Calculated properties

| compound | symmetry | case | theory | remark | result |
|---|---|---|---|---|---|
| α-quartz SiO2 | P3221 | B on Si's site next to interstitial Cu, charge -1, spin 1/2, about C2 symmetry, nucleus: O with 2 Si at 1.60 to 1.71 Å, 2.57 Å from the atom with the most spin, mean of 2 alike | DD-PBE0 on HSE06 geometries | this charge is never the stable one | ¹⁷O A<sub>iso</sub> -127 MHz; ¹⁷O axial hyperfine parameter b with A∥ = a + 2b -24.2 MHz; quadrupolar coupling constant χ of oxygen-17 -4.65 MHz; Voronoi atomic spin population ρ 0.151 electrons |
| hafnium oxide | Pca2<sub>1</sub>, #29 | defect pair of a hafnium monovacancy and an oxygen monovacancy, charge -3, spin 1/2, on the O site with 3 Hf at a mean 2.10 Å, about C1 symmetry, nucleus: O with 3 Hf at 2.05 to 2.16 Å, 2.11 Å from the atom with the most spin | HSE06 | the electron may be partly the host's own | ¹⁷O A<sub>iso</sub> -9.12 MHz; ¹⁷O axial hyperfine parameter b with A∥ = a + 2b -1.46 MHz; quadrupolar coupling constant χ of oxygen-17 2.32 MHz; EFG asymmetry parameter η 0.72; Voronoi atomic spin population ρ 0.037 electrons; local s-channel spin population (PAW-sphere projection) 0.001 electrons |